First-principles data

HSE06+SOC run on ordered Hg0.5Cd0.5Te (Cm), mobile electrons finished: Seebeck coefficient at 600 K (doping 1e+18 per cm³) = -213 μV/K, Seebeck coefficient at 600 K (doping 1e+19 per cm³) = -83 μV/K
r²SCAN+rVV10 run on RbMg4Sb3 (P4/mmm), for T = 300 K finished: median free path (heat carriers) = 9.8 nm, median speed (heat carriers) = 1.7 km/s, median lifetime (heat carriers) = 6.8 ps
HSE06+SOC run on LaAlH6 (R-3m), hole transport finished: Seebeck coefficient at 900 K (doping 1e+18 per cm³) = 749 μV/K, Seebeck coefficient at 900 K (doping 1e+19 per cm³) = 551 μV/K, Seebeck coefficient at 900 K (doping 1e+20 per cm³) = 355 μV/K, Seebeck coefficient at 900 K (doping 1e+21 per cm³) = 178 μV/K
HSE06+SOC run on PtSiSb (Pbca) finished: undoped conductivity over relaxation time (c, 300 K) = 0.0012 ×10¹⁸ per Ω m s, undoped conductivity over relaxation time (c, 600 K) = 0.14 ×10¹⁸ per Ω m s, undoped conductivity over relaxation time (c, 900 K) = 0.92 ×10¹⁸ per Ω m s
r2SCAN run on Mg2ZnN2 (C2/m), for T = 600 K finished: frequency below which heat is carried (50%) = 67 cm-1, frequency below which heat is carried (90%) = 352 cm-1
r²SCAN+rVV10 run on FeSb2Se4 (C2/m), for T = 300 K finished: frequency below which heat is carried (50%) = 34 cm-1, frequency below which heat is carried (90%) = 104 cm-1
r2SCAN run on Hf6Pt7Al16 (Fm-3m) finished: rms displacement along one axis at 0 K (Hf) = 0.031 Å, rms displacement along one axis at 0 K (Pt) = 0.030 Å, rms displacement along one axis at 0 K (Al) = 0.048 Å
r²SCAN+rVV10 run on C6H12Li2O12S2 (P-1) finished: highest phonon frequency = 3703 cm-1, highest longitudinal phonon frequency at gamma = 3703 cm-1, mean phonon frequency = 975 cm-1, Debye temperature of the mean phonon frequency = 1870 K, widest phonon gap = 1364 cm-1, zero point energy = 181.3 meV/atom